According to DFT (r2SCAN), one impact of a neutral 25 eV Ne atom on F-terminated Si(100)-(2×1) (one F per dimer atom) (incident along the normal, aimed at a point 0.1 Å from the highest Si atom, on a line that passes 0.59 Å from F 1.5 Å above the top and 0.10 Å from Si at the top, slab at 0 K, at the moment of the greatest force on the projectile) (remark: not checked against measurements; one trajectory, not a mean) has a potential energy V (zero for the slab at rest with the projectile far away) of 10.43 eV.
At the RPBE on r2SCAN geometries level, one impact of a neutral 50 eV Ne atom on fluorinated monoclinic HfO₂(-111) with 18.3 × 10¹⁴ F atoms/cm² (incident along the normal, aimed at a point 0.1 Å from the highest Hf atom, on a line that passes 0.54 Å from F 1.8 Å above the top and 0.10 Å from Hf at the top, slab at 0 K, at the moment of the greatest force on the projectile) (remark: not checked against measurements; one trajectory, not a mean) shows a potential energy V (zero for the slab at rest with the projectile far away) of 19.89 eV.
According to DFT (r2SCAN), one impact of a neutral 25 eV C atom on ML MoS₂ (incident along the normal, on a line that passes 1.44 Å from S at the top and 1.89 Å from S at the top, slab at 0 K, at the moment of the greatest force on the projectile) (remark: not checked against measurements; one trajectory, not a mean) has a potential energy V (zero for the slab at rest with the projectile far away) of 1.86 eV.
According to RPBE on r2SCAN geometries, one impact of a neutral 25 eV H atom on monolayer of WS2 (incident along the normal, on a line that passes 0.49 Å from S at the top and 1.42 Å from W 1.6 Å below the top, slab at 0 K, at the moment of the greatest force on the projectile) (remark: not checked against measurements; the pseudopotentials make the closest collision's repulsion too low; one trajectory, not a mean) has a potential energy V (zero for the slab at rest with the projectile far away) of 23.49 eV.
According to RPBE on r2SCAN geometries, one impact of a neutral 15 eV Ar atom on uncovered TiN(100) substrate (incident along the normal, aimed at a point 0.1 Å from the highest atom, which is N, on a line that passes 0.10 Å from N at the top and 0.10 Å from Ti 2.2 Å below the top, slab at 0 K, at the moment of the greatest force on the projectile) (remark: not checked against measurements; one trajectory, not a mean) has a potential energy V (zero for the slab at rest with the projectile far away) of 10.63 eV.
According to RPBE on r2SCAN geometries, one impact of a neutral 50 eV Ar atom on clean Ru(0001) surface (incident along the normal, on a line that passes 1.49 Å from Ru at the top and 1.54 Å from Ru at the top, slab at 0 K, at the moment of the greatest force on the projectile) (remark: not checked against measurements; one trajectory, not a mean) has a potential energy V (zero for the slab at rest with the projectile far away) of 22.39 eV.
At the r2SCAN+rVV10 on r2SCAN geometries level, one impact of a neutral 50 eV Ar atom on single-silanol α-cristobalite SiO₂(101) (4.9 nm⁻²) dosed with 2.5 nm⁻² HCl (incident along the normal, on a line that passes 1.64 Å from O 0.3 Å below the top and 1.97 Å from H at the top, slab at 0 K, at the moment of the greatest force on the projectile) (remark: not checked against measurements; one trajectory, not a mean) shows a potential energy V (zero for the slab at rest with the projectile far away) of 21.98 eV.
According to DFT (r2SCAN), one impact of a neutral 35 eV Ar atom on ML WSe₂ (incident along the normal, aimed at a point 0.1 Å from the highest atom, which is Se, on a line that passes 0.10 Å from Se at the top and 1.81 Å from W 1.7 Å below the top, slab at 0 K, at the moment of the greatest force on the projectile) (remark: not checked against measurements; one trajectory, not a mean) has a potential energy V (zero for the slab at rest with the projectile far away) of 23.59 eV.